Computed values

hexagonal Bi₃(TeO₆)(BO₃) [P6₃] / r2SCAN meta-GGA / formation energy per atom -1.55 eV/atom
trigonal Ti₃Os₂Zn [P3̄m1] / r2SCAN meta-GGA / formation energy per atom -0.61 eV/atom
cubic Y₄Mg₃Zn [Im3̄m] / r2SCAN meta-GGA / formation energy per atom -0.15 eV/atom
tetragonal LiMgBN₂ [I4̄m2] / r2SCAN meta-GGA / formation energy per atom -1.09 eV/atom